First-principles data

Pt_Ni in CoNiGeSi3 (space group R3m) (substituted fraction x = 1/4) was studied in AM05 (remark: doubtful: it includes the strain energy of another functional's geometry), where its substitutional energy equals 0.04 eV.

Within GGA-PBEsol, Hf2SiGeO8 (space group Fmm2) is found to have a density of 3.293 g/cm^3, a ⟨dNN⟩ of 1.750 Å, a lattice constant a of 5.722 Å, a b-axis length of 14.99 Å, a unit-cell edge length c of 13.78 Å and an average nearest-neighbor distance around Si (CN = 4) of 1.629 Å.